Computed values

formula  symmetry  case  functional  remark  theoretical electronic band gap [eV]  lab value
HfZrVS6  Cm, no. 8  2D sheet, N = 2 layers  HSEsol  -  0.81  -
Au2Ag  Pnma  (100) surface, 5.8 Å film  HSE06 hybrid DFT  -  0.00  -
CoGeTe (001)  Pbca, no. 61  film thickness 16.5 Å  HISS+SOC  -  1.06  bulk CoGeTe (orthorhombic, Pbca): band gap = 0.6 eV (approximate)
aluminum sulfide (Al2S3)  C2/m, no. 12  -  DFT-LDA  -  1.46  Al2S3 (P61): band gap = 4.1 eV
Ca2Cu2Ga (010)  C2/c, no. 15  film thickness 11.1 Å  r²SCAN+D4  -  0.00  -
CrPt3 (0001)  P6_3/mmc, no. 194  film thickness 4.5 Å  HSE06 hybrid DFT  -  0.00  -
LaLu3Co2Sn5  Cm, no. 8  -  HSEsol  -  0.00  -
half-Heusler lithium zinc arsenide (110)  -  film thickness 16.6 Å  HSE06 hybrid DFT  -  1.55  bulk LiZnAs (F-43m): band gap = 1.5 eV (direct)
NbW4S5Se5  Cm, no. 8  2D sheet, 1L nanosheet  rev-vdW-DF2  -  0.00  -
Mg3La4Y  P4/mmm  (110) surface, 5.4 Å film  HSEsol  -  0.00  -
FeCo3 (11-20)  R-3m, no. 166  film thickness 6.2 Å  HSE06 hybrid DFT  -  0.00  -
La2PtAl6Si4 (10-11)  R-3m, no. 166  film thickness 7.2 Å  HSE06 hybrid DFT  -  0.00  -
Sc4TiIn5 (110)  P4/mmm, no. 123  film thickness 4.4 Å  HSE06 hybrid DFT  -  0.00  -
Ru3Ir (11-20)  P-6m2, no. 187  film thickness 5.4 Å  HSE06 hybrid DFT  -  0.00  -
Ca2PdAu (110)  Fm-3m, no. 225  film thickness 5.0 Å  HISS+SOC  -  0.00  -
Sr4SbTe2Cl (100)  I4/mmm, no. 139  film thickness 13.0 Å  HSE06 hybrid DFT  -  1.84  -
KNaLaNbO5 (100)  P4/nmm, no. 129  film thickness 11.5 Å  HSE06 hybrid DFT  -  4.08  -
GaAl3BAs5 (100)  Imm2, no. 44  film thickness 7.7 Å  HSE12s  -  1.09  -
Fe4Co3  -  slab model of the (001) surface, approx. thickness: 10 Å, orientation: {100} (parent cubic basis), substitution: Cr for outermost Fe  DFT (PBEsol)  -  0.00  -
Nb3Ge2 (100)  P4/mbm, no. 127  film thickness 13.6 Å  HSE06 hybrid DFT  -  0.00  -
LaCoIrGe2 (100)  I-4m2, no. 119  film thickness 8.2 Å  HSE06 hybrid DFT  -  0.00  -
Sr2BiF2  -  slab model of the (101) surface, thickness ≈ 8 Å, indices referred to the ordered cell, N substituted for the outermost F  HSE06 hybrid DFT  -  0.00  -
PtTeCl2  P-1, no. 2  2D sheet, N = 4 layers  HSE06 hybrid DFT  -  1.93  -
SrRhBi  P2_1/m, no. 11  -  HSE06 hybrid DFT  doubtful  0.23  -